{"compound": "GaAlNAs", "space_group": "P3m1, trigonal", "system": "on the lattice of GaAlNP", "method": "DFT-PBEsol", "density of states within about 0.2 eV of the Fermi energy [states/eV per atom]": 0.069}